Computed values

MoO2Br on Mo(321)
functional: rev-vdW-DF2
remark: this method missed its lab check on binding energies; some starts fell apart, so it may be short-lived
adsorption free energy in the harmonic approximation at 200 °C and 10 Pa: -5.35 eV
adsorption free energy in the harmonic approximation at 300 °C and 10 Pa: -5.05 eV
adsorption free energy in the harmonic approximation at 400 °C and 10 Pa: -4.75 eV